Computed values

Within r²SCAN, In2S3 in Fddd (temperature: 300, carriers: electrons, doping: 19) is found to have an AMSET peak σS² along the most favourable axis divided by σS² along the least favourable axis at equal n-type doping and 300 K of 20.0, a maximum n-type thermoelectric figure of merit at 300 K for an assumed κL of 0.13, a deformation potential Ξ of the conduction band of 0.7 eV, an electronic dielectric constant supplied to AMSET of 7.2, an εs (AMSET input) of 24.6 and a ħω_po of 30 meV.